Ti(CH3CH(CH3)O)3(ad) → Ti(CH3CH(CH3)O)2(ad) + CH3CH(CH3)O(ad) on Al3Ti(110) (Al-terminated) by RPBE//rev-vdW-DF2 -> activation barrier from the adsorbed reactant 1.03 eV
breakdown of Al(C2H5)2 already adsorbed on Al/Sc-terminated Al3Sc(111) into Al(C2H5)* and C2H5* by RPBE//rev-vdW-DF2 -> activation barrier from the adsorbed reactant 0.93 eV
reaction O2* → 2 O* on Ru(0001) precovered with 1.3 chd per nm², 1.59 nm² cell, chd: 1,3-cyclohexadiene by optB88-vdW//rev-vdW-DF2 (remark: the same calculation in rev-vdW-DF2 missed its lab check on clean surfaces' barriers; an adsorbed state may be short-lived; the search may have missed a lower arrangement of the layer; the saddle is mainly another motion than the bond's breaking) -> activation barrier from the adsorbed reactant 0.01 eV
Mo(NH2)Cl3* → Mo(HCl)(NH)Cl2* on the Mo/N-terminated β-Mo2N(001) surface by r2SCAN+rVV10//rev-vdW-DF2 (remark: the same calculation in rev-vdW-DF2 missed its lab check; may include the slab's own magnetism) -> activation barrier from the adsorbed reactant 3.06 eV
*MoO(CH3)Cl → *Mo(CH3)Cl + *O over Mo(110) by rev-vdW-DF2 (remark: this method missed its lab check) -> activation barrier from the adsorbed reactant 0.29 eV
reaction Al(acac)I* → AlI* + acac* on Al-terminated θ-CuAl2(001), acac: acetylacetonate by r2SCAN+rVV10//rev-vdW-DF2 (remark: the same calculation in rev-vdW-DF2 missed its lab check; the surface itself rearranges) -> activation barrier from the adsorbed reactant 1.24 eV
the reaction MoF2* → MoF* + F* on Si-terminated Mo3Si(110) by rev-vdW-DF2 (remark: this method missed its lab check) -> activation barrier from the adsorbed reactant 0.07 eV
elementary step *TaF → *Ta + *F on the Al-terminated (110) surface of Al3Ta by rev-vdW-DF2 (remark: this method missed its lab check) -> activation barrier from the adsorbed reactant 0.94 eV
the reaction Ir(acac)(CO)2* → Ir(CO)2* + acac* on Si-terminated IrSi(011) (axes b < a < c), acac: acetylacetonate by r2SCAN+rVV10//rev-vdW-DF2 (remark: the same calculation in rev-vdW-DF2 missed its lab check) -> activation barrier from the adsorbed reactant 0.26 eV, energy of the transition state relative to the gas-phase reactant -3.08 eV
reaction Me-amd* → CH3NC(CH3)NCH2* + H* on Co/Si-terminated CoSi(100), Me-amd: N,N'-dimethylacetamidinate by r2SCAN+rVV10//rev-vdW-DF2 (remark: the same calculation in rev-vdW-DF2 missed its lab check; the slab's lower magnetic state isn't used) -> activation barrier from the adsorbed reactant 0.70 eV
the reaction ring-C5* → CCCCC* on Rh(211), ring-C5: a ring of bare carbon atoms by rev-vdW-DF2 (remark: this method missed its lab check; the surface itself rearranges) -> activation barrier from the adsorbed reactant 0.51 eV
the reaction W((CH3)3CN)2(N(CH3)2)* → W((CH3)3CN)2* + N(CH3)2* on Si-terminated tetragonal WSi2(112) by r2SCAN+rVV10//rev-vdW-DF2 (remark: the same calculation in rev-vdW-DF2 missed its lab check; the barrier may be too low, as DFT didn't follow the whole path) -> activation barrier from the adsorbed reactant 0.40 eV